compound & symmetry & case & functional & remark & result \\
\hline
tantalum hemicarbide & P-3m1, trigonal & W_Ta defect & PBEsol on r²SCAN geometries & not checked against measurements & heat of solution of tungsten (references: bulk W and bulk Ta) 0.74 eV \\
HfSiO4 glass & - & one H2O molecule, at one cell's lowest site, centred 2.52 Å from the nearest atom of the undisturbed glass, closest contact H to O 2.16 Å & rev-vdW-DF2 on r²SCAN+rVV10 geometries & not checked against measurements; a learned potential made the glass; for the intact gas, which may also react with the glass & incorporation energy relative to the isolated gas species (negative if bound) -1.26 eV \\